Q: What does a mean-field microkinetic model on r²SCAN+rVV10//rev-vdW-DF2 (worse than guessing on published processes) give for thermal ALD of Ir on Ir(100) from Ir(CH2CHCH2)(CO)3, then H2O (doses: 10 Pa for 2 s then 100 Pa for 10 s, with 5 s purges) (remark: this model missed its lab check; the precursor already loosens a ligand as it lands; the model has no sink for the precursor's carbon, so any that stays limits growth; unlimited, CVD-like growth from an endless supply of gas, with solid C favoured)?
A: The net Ir loading per cycle at T = 400 °C is 45 atoms/nm².

Task: estimate the result of a mean-field microkinetic model on rev-vdW-DF2 (worse than guessing on published processes) for two-step thermal ALD of IrSi on the Si termination of IrSi(011) (axis convention b < a < c) with the IrH(PF$_3$)$_4$ half-cycle followed by the Si$_3$H$_8$ half-cycle (doses: 10 Pa for 2 s then 100 Pa for 10 s, with 5 s purges) (remark: this model missed its lab check; growth from the precursor alone may be false; saturation is unsure, as dense layers rebuild the surface; no growth of IrSi, with solid SiP favoured; that may be false, as this functional puts deposition too far uphill).
Answer: net Ir loading per cycle at T = 200 °C 0.00 atoms/nm² and net Si loading per cycle at T = 200 °C 0.00 atoms/nm²